{"formula": "CaZn₂Cl₆", "sg": "C2/m", "xc": "r2SCAN+rVV10", "electron effective mass along [010] [m0]": 0.38, "me* at 14° from [101̄] [m0]": 0.57, "me* along [101] [m0]": 0.80}
{"formula": "Ce₅P₄S", "sg": "Immm", "xc": "r²SCAN", "Ce–P nearest-neighbor distance [angstrom]": 2.92, "Ce–S nearest-neighbor distance [angstrom]": 2.96}
{"formula": "C₂₂H₂₆CdN₈O₆", "sg": "P1̄", "xc": "r2SCAN+rVV10 shifted to the HSE06 gap", "direct optical absorption onset E_onset at 1 μm⁻¹ [eV]": 4.83, "theoretical offset of the absorption onset above the band gap [eV]": 0.38, "direct optical absorption onset E_onset at 10 μm⁻¹ [eV]": 5.09, "α at 589 nm (direct transitions only) [per μm]": 0.00, "maximum theoretical PV efficiency for a 0.5-micrometer-thick absorber (direct absorption only) [%]": 0.0}
{"formula": "Nb₂NiGa₃", "sg": "P6₃/mmc", "xc": "r²SCAN", "absorptive part ε2 of the interband dielectric function averaged from 800 to 2500 nm": 41}